When the reaction O-[C3H9Si]* + MoO2Cl2 → O-MoOCl2(O[C3H9Si])* at a full inhibitor layer of (dimethylamino)trimethylsilane (bound by SiMe3(NMe2) + H* → SiC3H9* + C2H7N; 2.5 per nm²), less one molecule per cell, on NH2/OH/NH-terminated amorphous Si2N2O (1.7, 3.4 and 3.4 groups/nm², respectively) (10 Pa gas pressure, 1.18 nm² cell) is calculated with transition-state theory on optB88-vdW//r2SCAN+rVV10 (remark: not checked against measurements; an unconfirmed saddle; its edge-sharing tetrahedra may be unusually reactive; one patch of a glass that a learned potential made; the product can fall back, so it assumes a further step that takes 1 s; the slab has a lower form; with estimated vibrations), the log10 of net reaction events per site per second at 250 °C, disregarding competing reactions is -12.5, the log10 of net reaction events per site per second at 400 °C, disregarding competing reactions is -12.2 and the log10 of net reaction events per site per second at 550 °C, disregarding competing reactions is -12.7.
When the reaction [C2H5S]* + Hf(NMe2)4 → NMe2* + [C2H5S]Hf(NMe2)3 (Hf(NMe2)4 = tetrakis(dimethylamido)hafnium) at a full inhibitor layer of ethanethiol (bound by EtSH → C2H5S* + ½ H2; 6.1 per nm²), less one molecule per cell, on clean Cu(111) (10 Pa gas pressure, 1.48 nm² cell) is calculated with transition-state theory on rev-vdW-DF2//r2SCAN+rVV10 (remark: not checked against measurements; from a constrained structure, not a true saddle; with estimated vibrations), the log10 of net reaction events per site per second at 150 °C, disregarding competing reactions is -25.0, the log10 of net reaction events per site per second at 250 °C, disregarding competing reactions is -21.3 and the log10 of net reaction events per site per second at 350 °C, disregarding competing reactions is -18.7.
When the reaction MoCl5 → MoCl4* + Cl* at a full inhibitor layer of aniline (bound by aniline + OH* → C6H6N* + H2O; 2.7 per nm²), less one molecule per cell, on a-MoO3 surface (4.1 OH nm⁻²) representing the native oxide of molybdenum (10 Pa gas pressure, 1.46 nm² cell) is calculated with transition-state theory on rev-vdW-DF2//r2SCAN+rVV10 (remark: not checked against measurements; a structure isn't fully relaxed; from a constrained structure, not a true saddle; its electronic state is in doubt; one patch of a glass that a learned potential made; the product can fall back, so it assumes a further step that takes 1 s; with estimated vibrations), the log10 of net reaction events per site per second at 250 °C, disregarding competing reactions is -3.9, the log10 of net reaction events per site per second at 400 °C, disregarding competing reactions is -5.0 and the log10 of net reaction events per site per second at 550 °C, disregarding competing reactions is -6.5.
We ran transition-state theory on r2SCAN+rVV10 on the reaction Hf(NEtMe)4 → Hf(NEtMe)3* + NEtMe* (Hf(NEtMe)4 = tetrakis(ethylmethylamido)hafnium) at a full inhibitor layer of butylphosphonic acid (bound by BuPO3H2 → PC4H10O3* + ½ H2; 5.7 per nm²), less one molecule per cell, on clean Ru(0001) (10 Pa gas pressure, 1.57 nm² cell) (remark: not checked against measurements; a surface atom is drawn up, over an unknown barrier; from a constrained structure, not a true saddle; the final products' energy is unknown; the reference layer relaxed to a lower form; with estimated vibrations) and found that its log10 of net reaction events per site per second at 150 °C, disregarding competing reactions is -78.3, its log10 of net reaction events per site per second at 250 °C, disregarding competing reactions is -64.7 and its log10 of net reaction events per site per second at 350 °C, disregarding competing reactions is -55.4.
When the reaction AlMe3 → AlMe2* + Me* (AlMe3 = trimethylaluminium) at a full inhibitor layer of acetic acid (bound by AcOH + OH* → C2H3O2* + H2O; 5.4 per nm²), less one molecule per cell, on amorphous Al2O3 with 7.2 OH per nm² (1.11 nm² cell, gas at 10 Pa) is calculated with transition-state theory on ωB97M-V//r2SCAN+rVV10 (remark: not checked against measurements; from a constrained structure, not a true saddle; one patch of a glass that a learned potential made; other bonds change too; the product can fall back, so it assumes a further step that takes 1 s; the reference layer relaxed to a lower form; the slab has a lower form; with estimated vibrations), the log10 of net reaction events per site per second at 150 °C, disregarding competing reactions is -22.2, the log10 of net reaction events per site per second at 250 °C, disregarding competing reactions is -18.7 and the log10 of net reaction events per site per second at 350 °C, disregarding competing reactions is -18.1.
When the reaction Hf(NEtMe)4 → C12H31HfN4* + H* (by C-H scission; Hf(NEtMe)4 = tetrakis(ethylmethylamido)hafnium) at a full inhibitor layer of (dimethylamino)trimethylsilane (bound by SiMe3(NMe2) → SiC5H14N* + ½ H2; 2.0 per nm²) on clean W(110) (10 Pa gas pressure, 1.48 nm² cell) is calculated with transition-state theory on optB88-vdW//r2SCAN+rVV10 (remark: not checked against measurements; assumes that the H is carried off; its electronic state is in doubt; the inhibitors move aside, over an unknown barrier; with estimated vibrations), the log10 of net reaction events per site per second at 150 °C, disregarding competing reactions is -10.2, the log10 of net reaction events per site per second at 250 °C, disregarding competing reactions is -9.7 and the log10 of net reaction events per site per second at 350 °C, disregarding competing reactions is -9.2.
We ran transition-state theory on optB88-vdW//r2SCAN+rVV10 on the reaction MoCl5 → MoCl4* + Cl* at a full inhibitor layer of ethanol (bound by EtOH → C2H5O* + ½ H2; 4.2 per nm²) on clean Pt(111) (10 Pa gas pressure, 1.67 nm² cell) (remark: not checked against measurements; from a constrained structure, not a true saddle; the product can fall back, so it assumes a further step that takes 1 s; the reference layer relaxed to a lower form; with estimated vibrations) and found that its log10 of net reaction events per site per second at 250 °C, disregarding competing reactions is -5.8, its log10 of net reaction events per site per second at 400 °C, disregarding competing reactions is -7.5 and its log10 of net reaction events per site per second at 550 °C, disregarding competing reactions is -8.6.
When the reaction [C5H5N]H* + Hf(NMe2)4 → [C5H5N]Hf(NMe2)3* + HNMe2 (Hf(NMe2)4 = tetrakis(dimethylamido)hafnium) at a full inhibitor layer of pyridine (bound by pyridine + H* → C5H6N*; 1.4 per nm²), less one molecule per cell, on non-crystalline TiO2 with 4.1 surface OH groups per square nanometer (10 Pa gas pressure, 1.46 nm² cell) is calculated with transition-state theory on r2SCAN+rVV10 (remark: not checked against measurements; a higher saddle may lie on the way; a product has no bond to the surface, and might desorb; from a constrained structure, not a true saddle; one patch of a glass that a learned potential made; with estimated vibrations), the log10 of net reaction events per site per second at 150 °C, disregarding competing reactions is -2.6, the log10 of net reaction events per site per second at 250 °C, disregarding competing reactions is 0.5 and the log10 of net reaction events per site per second at 350 °C, disregarding competing reactions is 1.6.